First-principles data

Formula, Space group, Theory, Remark, Result, experiment
1T-PtS2, "P-3m1, trigonal", revPBE+D3, "the same as without the splitting, since it is a metal in revPBE+D3", maximum Gamma-point phonon wavenumber with the LO-TO correction 347 cm⁻¹, -
Bi2MnTe4, "R-3m, rhombohedral", PBE+D3, D3 may have made this false, maximum Gamma-point phonon wavenumber with the LO-TO correction 152 cm⁻¹, -
γ-CuBr, "F-43m, cubic", HSE06+D3, -, maximum Gamma-point phonon wavenumber with the LO-TO correction 175 cm⁻¹; zone-center LO phonon frequency 175 cm⁻¹, "zone-centre LO phonon = 170 cm⁻¹ (zincblende, 40 K)"
arcanite (K2SO4), -, B3LYP, -, maximum Gamma-point phonon wavenumber with the LO-TO correction 1185 cm⁻¹, -
BaMnO3, P63mc, PBE, -, maximum Gamma-point phonon wavenumber with the LO-TO correction 653 cm⁻¹, -
URu2Si2, I4/mmm, r2SCAN+rVV10, "the same as without the splitting, since it is a metal in r²SCAN+rVV10", maximum Gamma-point phonon wavenumber with the LO-TO correction 428 cm⁻¹, -
pyrochlore Y2Ti2O7, "Fd-3m, cubic", RPBE, -, maximum Gamma-point phonon wavenumber with the LO-TO correction 732 cm⁻¹, -
KV4O10, "Cmcm, orthorhombic", r2SCAN, "the same as without the splitting, since it is a metal in r²SCAN", maximum Gamma-point phonon wavenumber with the LO-TO correction 1080 cm⁻¹, -
NdGaO3, Pnma, r2SCANh, -, maximum Gamma-point phonon wavenumber with the LO-TO correction 712 cm⁻¹, -
YbPO4, I41/amd, r2SCAN+D4, with HSE06's ε∞, maximum Gamma-point phonon wavenumber with the LO-TO correction 1218 cm⁻¹, -
BiMnO3, C2/c, rev-vdW-DF2, "the same as without the splitting, since it is a metal in rev-vdW-DF2", maximum Gamma-point phonon wavenumber with the LO-TO correction 520 cm⁻¹, -
wulfenite (PbMoO4), "I41/a, tetragonal", r2SCAN0, -, maximum Gamma-point phonon wavenumber with the LO-TO correction 939 cm⁻¹, -